Simulation summary

MgAgAs [P4/nmm, tetragonal] / DFT (LDA) / density of states within about 0.4 eV of the Fermi energy: 0.131 states/eV per atom
ordered Ba0.5Sr0.5MgCoGa2 [P4/mmm, tetragonal], SL with (m, n) = (1, 1) / MACE-MPA-0 (machine-learned potential) / bulk elastic modulus: 56 GPa
TiCo2As2 [P-3m1, trigonal] / DFT-r2SCAN / mean atomic volume: 14.5 Å3/atom
PdNi2 [P-3m1] / DFT (LDA) / net magnetic moment μ: 0.55 μ_B/atom
SrS3 [Aea2] / DFT-HSE06 / calculated E_gap: 2.20 eV
ZrSeHI, free-standing 2D crystal, double layer, interlayer rotation 180°, Se at the H top site / r2SCAN+D3(BJ) (remark: doubtful) / conduction band minimum below the vacuum level: 2.64 eV
BeCu2SiS4 [Amm2, orthorhombic] / SCAN (remark: doubtful: it includes the strain energy of another functional's geometry) / formation energy per atom: -0.67 eV/atom
AgAlGaS3Br [Pm], 2 + 2 superlattice / MS2 (remark: doubtful: it includes the strain energy of another functional's geometry) / formation energy per atom: -0.81 eV/atom
ordered Cd0.5Zn0.25Hg0.25S [Pm, monoclinic], SL with (m, n) = (1, 1) / PET-OMat-S (machine-learned potential) / bulk elastic modulus: 55 GPa
Sc2SeSF2 [Pmm2], 3 + 3 superlattice / DFT-HSE06 / density: 4.592 g/cc / mean NN distance: 2.416 Å / lattice parameter along the a axis: 3.582 Å / b: 10.78 Å / c-axis length: 6.712 Å / mean S–neighbor distance (13 nearest neighbors): 2.922 Å
Ti4Sn2CP [P-3m1, trigonal], SL with (m, n) = (1, 1) / OFR2 / density of states within about 0.4 eV of the Fermi energy: 0.602 states/eV per atom
ordered KAu2As0.5P0.5 [I-4, tetragonal], SL with (m, n) = (1, 1) / DFT-r2SCAN / mean atomic volume: 31.3 Å3/atom
zircon-type LuCrO4 / mTASK / calculated E_gap: 0.00 eV
CsGdSeS [P2/c], 2 + 2 superlattice / DFT-r2SCAN / hole conductivity effective mass (directional harmonic mean): 0.498 m_e / largest on-site spin moment: 6.770 μB
YGe3 [Cmcm, orthorhombic] / DFT-r2SCAN / density of states within about 0.4 eV of the Fermi energy: 0.300 states/eV per atom
ScPtPdCd [I-4m2, tetragonal] / MACE-MPA-0 (machine-learned potential) / polycrystalline shear modulus in the Voigt-Reuss-Hill approximation: 46.53 GPa / polycrystalline Young's modulus (Hill): 124.3 GPa / elastic constant C11: 175.1 GPa / elastic constant C12: 70.31 GPa / elastic constant C13: 122.4 GPa / elastic constant C33: 184.1 GPa